First-principles data

DFT-r2SCAN gives the (100) surface of CaSnS2 in P4/nmm (8.1 Å film) an electron affinity of 3.16 eV.